First-principles data

Crystal & Symmetry & Method & Conduction-band effective mass [mₑ] \\
\hline
Mg3Hg2Se5 & R3m & r²SCAN+rVV10 & 0.10 \\
Sr4As2BrI & R-3m & LDA & 0.37 \\
LiIn2PS2 & I-4m2 & vdW-DF-cx & 0.14 \\
LiBrF4 & I-4 & rev-vdW-DF2 & 2.75 \\